Computed values

the reaction IrCl(CO)3(g) + Al(CH3)3(g) + 1/2 H2(g) → Ir(s) + Al(CH3)2Cl(g) + 3 CO(g) + CH4(g) / ωB97M-V with measured sublimation enthalpies (remark: this method missed its lab check) / reaction enthalpy at 298 K -0.75 eV